Simulation summary

## Ge, (Oᵢ + N_Ge) complex, at the measured lattice, charge -1, C1 symmetry, local vibrational mode: the 4th highest of 4
r2SCAN meta-GGA results
mode frequency (harmonic): 431 1/cm
harmonic vibrational frequency with ¹⁸O substituted for ¹⁶O at the defect O atom: 418 1/cm

## the reaction N2O* → N2* + O* on Rh(111) precovered with 6.0 Cl per nm², 1.01 nm² cell
rev-vdW-DF2 results
remark: this method missed its lab check on clean surfaces' barriers
forward barrier Ea,fwd, referenced to the adsorbed reactant: 0.50 eV
reverse barrier referenced to the products adsorbed separately: 2.51 eV
apparent activation energy relative to the gas-phase reactant: -0.03 eV
ΔEa,app (covered − clean), with gas-phase reference states: 0.37 eV